TlCuMnSe2 in I-4m2, No. 119, neutral Mn on the Cu site, pure-element reservoirs, 25-atom supercell by optB88-vdW (remark: not the ground state; doubtful: it includes the strain energy of another functional's geometry) => formation enthalpy 0.7 eV
Mg2CdHgTe4 in I-4, No. 82, neutral Mg vacancy defect (site 2 of 2), pure-element reservoirs, 32-atom supercell by PET-OMat-S (machine-learned potential) => formation enthalpy 3.3 eV